Computed values

Task: estimate the HSE06 result for C on Si's site near the interface of nitrided SiO2 on 4H-SiC(11-20) (interface 2, 3.7 Å deep in SiC (4H polytype), site with C coordination number 4) (remark: one site in one model; this method missed its lab check).
Answer: C-13 Fermi contact hyperfine constant A_iso of the most spin-polarized atom, charge state +1 70.4 MHz